DFT results

r2SCAN run on AgPdZn2 (110) (No. 123), 8.0 Å film finished: vacuum work function = 4.5 eV
r²SCAN+SOC run on ScW (001) (No. 129), 15.0 Å film finished: vacuum work function = 3.0 eV
TM run on HfN4NbZr2 (11-20) (No. 160), 4.8 Å film finished: vacuum work function = 3.4 eV
r2SCAN run on UHg2 (P6/mmm), (11-20) surface, 12.7 Å film finished: vacuum work function = 4.1 eV
r2SCAN run on CuIrRu (101) (No. 129), 10.4 Å film finished: vacuum work function = 4.7 eV
LDA run on GaSb3SnZn (100) (No. 44), 8.8 Å film finished: vacuum work function = 4.7 eV
r²SCAN+D3(BJ)-ATM run on Ca4S3 (R-3m), (10-11) surface, 10.2 Å film finished: vacuum work function = 3.8 eV
r2SCAN run on AuZn2Zr (110) (No. 225), 4.5 Å film finished: vacuum work function = 4.1 eV